compound & symmetry & functional & result \\
\hline
Al$_2$ZnPt$_2$ & P4/mbm & r2SCAN & EFG tensor eigenvalue V$_{zz}$ for Zn 10.2 ×10²¹ V/m²; η$_Q$(Zn) 0.00; Zn quadrupolar coupling constant C$_Q$ (absolute value) 30.1 MHz; maximum zinc nuclear quadrupole resonance (NQR) frequency 9.04 MHz; EFG tensor eigenvalue V$_{zz}$ for Al 2.30 ×10²¹ V/m²; η$_Q$(Al) 0.71 \\
Nb4InGaB2 & P-6m2 & r2SCAN & EFG tensor eigenvalue V$_{zz}$ for In -20.6 ×10²¹ V/m²; η$_Q$(In) 0.00; In quadrupolar coupling constant C$_Q$ (absolute value) 385 MHz; maximum indium nuclear quadrupole resonance (NQR) frequency 64.2 MHz; EFG tensor eigenvalue V$_{zz}$ for Ga -13.8 ×10²¹ V/m²; η$_Q$(Ga) 0.00 \\
In$_4$GeSe$_4$ & Pa$\bar{3}$ & r2SCAN+rVV10 & EFG tensor eigenvalue V$_{zz}$ for Ge -0.31 ×10²¹ V/m²; η$_Q$(Ge) 0.00; Ge quadrupolar coupling constant C$_Q$ (absolute value) 1.49 MHz; maximum germanium nuclear quadrupole resonance (NQR) frequency 0.248 MHz \\
TiFeLaBaO$_6$ & F$\bar{4}$3m & r2SCAN+U & EFG tensor eigenvalue V$_{zz}$ for Ba 0.00 ×10²¹ V/m²; EFG tensor eigenvalue V$_{zz}$ for La 0.00 ×10²¹ V/m²; EFG tensor eigenvalue V$_{zz}$ for Fe 0.00 ×10²¹ V/m²; EFG tensor eigenvalue V$_{zz}$ for Ti -0.036 ×10²¹ V/m²; η$_Q$(Ti) 0.00; Ti quadrupolar coupling constant C$_Q$ (absolute value) 0.214 MHz \\